In4AlPAs4 (R3m) | PBEsol (remark: without LO-TO splitting) | highest zone-center phonon frequency: 354 cm⁻¹
Al1 Pd2 Pt1 (I4/mcm, tetragonal) | MACE-MPA-0 (machine-learned potential) | shear modulus (Hill average): 53.23 GPa | Young's modulus (Hill average): 144.0 GPa | elastic constant C11: 254.0 GPa | elastic constant C12: 85.74 GPa | elastic constant C13: 138.7 GPa | elastic constant C33: 240.9 GPa
Be3 S7 Se1 Zn5 (P3m1, trigonal) | DD-r2SCANH | calculated smallest direct gap: 3.826 eV
In2Ga2S3Se (R3m) | r2SCAN+D3(BJ) | calculated smallest direct gap: 1.265 eV
F6 In1 Th1 Tl1 (P-6, hexagonal), under biaxial strain of +3% in the (0001) plane, other dimensions fixed | N12 | calculated band gap: 2.99 eV
Au1 In5 S4 Se4 (P-42m, tetragonal), in the AgIn5S4Se4 lattice | MS2 | calculated band gap: 0.33 eV
ZrSi2C3 (Imm2), -2.4% biaxial strain in the (100) plane | HSE06 | calculated smallest direct gap: 0.943 eV | energy relative to the unstrained cell: 21.66 meV/atom | mean in-plane stress, positive in tension: -12.21 GPa
C1 Ti1 V1 (I-42d, tetragonal) | optB88-vdW (remark: doubtful: it includes the strain energy of another functional's geometry) | formation energy: -0.65 eV per atom
ordered Sn0.375Ge0.25Si0.375 (P3m1, trigonal) | PBEsol | volume: 25.7 Å³ per atom
ordered Hg0.25Zn0.25Cd0.5S0.25Se0.75 (Cm, monoclinic) | TASK | hole mass (harmonic mean over directions): 0.318 m_e
Al1 B1 Sb2 (Pmn2_1, orthorhombic) | PBEsol | lowest optical phonon at the zone centre (negative if imaginary): 26.56 cm⁻¹
La1 Li1 Te2 (R-3m, rhombohedral) | PET-MAD-S 1.6 (machine-learned potential) | formation energy: -1.61 eV per atom
Mg1 Pb4 S3 Se2 (Imm2, orthorhombic) | r2SCAN | hole mass (harmonic mean over directions): 0.238 m_e | highest zone-centre vibration of the computed cell: 262.1 cm⁻¹
weberite-type La3TaO7, +0.5% [100] uniaxial strain | r2SCAN | calculated band gap: 3.98 eV [experiment: unstrained La3TaO7 (orthorhombic weberite, Cmcm): band gap 4.6 eV]
Ca2 Ga1 Sn1 (P4/mmm, tetragonal) | r2SCAN | volume: 26.6 Å³ per atom
Br2 O2 Pb2 Zn1 (C2/m, monoclinic), in the Pb2ZnO2I2 lattice | rVV10 | lowest optical phonon at the zone centre (negative if imaginary): 37.49 cm⁻¹
ordered Ge2Te0.5Se0.5S2 (P1, triclinic) | HSE06 (remark: doubtful: it relaxed to a cell whose proportions differ from the given one's by over 8%) | bulk modulus: 8 GPa
ordered Mg0.75Zn0.25S0.5Te0.5 (Pmm2, orthorhombic) | r2SCAN (remark: without LO-TO splitting) | highest zone-center phonon frequency: 342 cm⁻¹
Cd1 Li1 Na1 O4 Ti1 (I-4, tetragonal), (001) plane strained biaxially by -1.5% | r2SCAN | strain normal to the (001) plane: 2.815 %
ordered Ga0.2Al0.8P0.6As0.4 (R3m, rhombohedral) | r2SCAN | calculated smallest direct gap: 2.155 eV
HfRuBr6 (P-31m) | PBEsol+DMFT | calculated band gap: 1.60 eV
Ti3Rh2CoAl3 (P-62m) | PBEsol | formation energy: -0.69 eV per atom
Cd5 Hg1 Se4 Te2 (P3m1, trigonal), +4.5% axial strain along [11-20] at fixed cross-section | PBEsol | energy relative to the unstrained cell: 11.85 meV/atom | uniaxial stress, positive in tension: 2.747 GPa
Hf2 Nb1 Se6 (R-3, rhombohedral) | vdW-DF-cx | volume: 23.0 Å³ per atom